DFT results

Cd4TeS3 [P-43m] / PBEsol / isotropic average of the lattice thermal conductivity tensor at 300 K: 5.480 W/(m K) / directionally averaged lattice thermal conductivity at 300 K without isotope scattering: 5.582 W/(m K)
Mg3CdO4 [Imm2] / PBEsol (remark: doubtful: two programs disagree under PBEsol) / isotropic average of the lattice thermal conductivity tensor at 300 K: 10.29 W/(m K) / directionally averaged lattice thermal conductivity at 300 K without isotope scattering: 10.51 W/(m K)
MgHgPb2P4 [I-4] / r²SCAN (remark: doubtful: two programs disagree under PBEsol) / isotropic average of the lattice thermal conductivity tensor at 300 K: 3.838 W/(m K) / 300 K lattice thermal conductivity (LTC) transverse to the c axis: 3.876 W/(m K) / directionally averaged lattice thermal conductivity at 300 K without isotope scattering: 3.862 W/(m K)
anhydrite (CaSO4) [Cmcm], +0.8% uniaxial strain along [100] / PET-OMat-S (machine-learned potential) / isotropic average of the lattice thermal conductivity tensor at 300 K: 4.383 W/(m K) / directionally averaged lattice thermal conductivity at 300 K without isotope scattering: 4.415 W/(m K) [experiment: unstrained CaSO4 (anhydrite, Cmcm): thermal conductivity 5.15 W/(m K) (273 K)]
γ-Mg2GeO4 / PBEsol / isotropic average of the lattice thermal conductivity tensor at 300 K: 32.54 W/(m K) / directionally averaged lattice thermal conductivity at 300 K without isotope scattering: 33.92 W/(m K)
CsNaCdS2 [P3m1] / r²SCAN / isotropic average of the lattice thermal conductivity tensor at 300 K: 1.661 W/(m K) / 300 K lattice thermal conductivity (LTC) transverse to the c axis: 1.689 W/(m K) / c-axis lattice thermal conductivity at 300 K: 1.607 W/(m K) / directionally averaged lattice thermal conductivity at 300 K without isotope scattering: 1.665 W/(m K)
Ge3Si [P-4m2], at 6 gigapascals / PET-OMat-S (machine-learned potential) / isotropic average of the lattice thermal conductivity tensor at 300 K: 52.67 W/(m K) / 300 K lattice thermal conductivity (LTC) transverse to the c axis: 54.37 W/(m K) / c-axis lattice thermal conductivity at 300 K: 49.28 W/(m K) / directionally averaged lattice thermal conductivity at 300 K without isotope scattering: 59.53 W/(m K)
Si [P21/m] / PET-OMat-S (machine-learned potential) / isotropic average of the lattice thermal conductivity tensor at 300 K: 51.66 W/(m K) / directionally averaged lattice thermal conductivity at 300 K without isotope scattering: 53.40 W/(m K) [experiment: Si (Fd-3m): thermal conductivity 150 W/(m K) (bulk)]